| compound | symmetry | functional | result |
|---|---|---|---|
| YCu₈Zn₄ | I4/mmm | DFT-r2SCAN | Bader partial charge averaged over Y sites 1.76 e; Bader partial charge averaged over Cu sites -0.21 e; Bader partial charge averaged over Zn sites -0.02 e |
| CdVO₃ | Pnma | r2SCAN+U | average electron effective mass 2.70 m₀ |